DFT results

crystal & case & method & remark & reaction energy (to the separated products) [eV] & reaction energy (to the adsorbed products, before desorption) [eV] & desorption energy of the gaseous product [eV] \\
\hline
otherwise H-covered Si(110) & reaction Br* + H* → HBr(g) (recombinative desorption) at two bonded surface atoms (Si-Br and Si-H), 1.25 nm² cell & HSE06-D3(BJ)//r²SCAN+rVV10 & not checked against measurements & 3.17 & 2.77 & 0.40 \\